formula  symmetry  system  functional  remark  result
GaAl4Sb5  Imm2  -  DFT (r2SCAN)  -  maximum over directions of the r2SCAN lattice thermal conductivity (LTC) at 300 K 43.27 W m-1 K-1
ScHf3  P63/mmc, hexagonal  (0001) face  DFT (r2SCAN)  -  surface energy σ 1.85 J m⁻²
Zr2ZnC  P63/mmc, hexagonal  -  DFT (r2SCAN)  -  calculated VBM–CBM gap 0.00 eV
HfNi2B2  I4/mmm, tetragonal  -  r2SCAN, from the optical spectrum  -  Drude plasma energy ħω_p 4.95 eV
Mg2HfN2  P-3m1, trigonal  -  r2SCAN+rVV10  -  formation enthalpy -1.28 eV per atom
orthorhombic LaInO3  Pnma, orthorhombic  -  DFT (r2SCAN)  -  max. AOFM for longitudinal acoustic waves 1.03 10⁻¹⁵ s³/kg; maximum Brillouin figure of merit n⁷p²/(ρv) 11.3 10⁻⁹ m² s/kg; pressure dependence of the mean index of refraction d⟨n⟩/dP -1.56 10⁻³ per GPa; maximum stress-optic constant C 4.49 per TPa
Y3As2Te  P-3m1, trigonal  -  the Boltzmann equation for a metal (on r2SCAN's electron-phonon coupling, with PBEsol's spin-orbit correction)  -  r2SCAN electron mean free path at 300 K, including any spin-orbit correction 15.3 nm; r2SCAN electron-phonon resistivity at 300 K, SOC-corrected where applicable 19.93 μΩ·cm; line resistivity at 8 nm linewidth and 300 K (square cross-section, r2SCAN with any spin-orbit coupling correction) 41.7 μΩ·cm; r2SCAN Drude scattering time τ of electrons at 300 K, including any SOC correction 21.2 fs; maximum-to-minimum directional resistivity ratio from r2SCAN with any spin-orbit coupling correction 2.98; electrical resistivity due to phonon scattering at 300 K in the direction of highest conductivity (r²SCAN plus any spin-orbit coupling correction) 15.52 μΩ·cm
C15b ZrCu5  -  -  DFT (r2SCAN)  -  mean imaginary relative permittivity ε″ due to interband transitions in the 800–2500 nm range 47.1; average C_abs/V of a small sphere in water (λ = 700–1350 nm) 4.2 μm² per μm³; average C_abs/V of a small sphere in water (λ = 400–700 nm) 16.3 μm² per μm³
Ba2LaO3  Immm, orthorhombic  -  DFT (r2SCAN)  -  magnetic moment per atom 0.00 μB per atom
CaMg2N2  P-3m1, trigonal  -  ensemble Monte Carlo (on r2SCAN's valleys corrected by HSE06)  -  drop in electron drift velocity from its peak to its value at twice the peak field 12 %; maximum of the electron velocity–field curve 1.70 10⁷ cm/s; electric field to reach 90% of the maximum electron drift velocity 120 kV/cm; electron mobility parallel to the electric field (Monte Carlo) 320 cm²/(V s); electron ⟨E⟩ at 300 kV/cm 0.349 eV; average electron velocity over the first 50 nm at 300 kV/cm 2.00 10⁷ cm/s
Y2GaTe  Cmcm, orthorhombic  -  DFT (r2SCAN)  without scattering by electrons; metallic, and in good metals electrons carry most of the heat; the lattice part leaves out scattering by electrons, so may be too high  κL along a at 300 K (BTE, r2SCAN) 10.67 W m-1 K-1; lattice thermal cond. κ_latt ∥ b (T = 300 K, r2SCAN, Boltzmann eq.) 3.61 W m-1 K-1; lattice thermal conductivity along the c axis at 300 K (BTE, r2SCAN) 10.54 W m-1 K-1; average lattice thermal conductivity κL at 300 K without isotope scattering (Boltzmann transport equation, r2SCAN) 8.45 W m-1 K-1; highest principal lattice thermal conductivity (LTC) at 300 K from an r2SCAN phonon BTE calculation 10.67 W m-1 K-1
rock-salt ScS  Fm-3m  spin-orbit: if heavy  DFT (r2SCAN)  -  r2SCAN logarithmically averaged phonon energy ħω_log, with the spin-orbit coupling correction if any 16.0 meV; r2SCAN London penetration depth λL in the clean limit, including any SOC correction 40 nm; ξ0 (clean limit, r2SCAN + any SOC correction) 62 nm; relative spread of the superconducting gap over the Fermi surface (r2SCAN, with any SOC correction) 54 %; electron–phonon coupling constant times mean square phonon energy (r2SCAN, including any spin–orbit correction) 327 meV²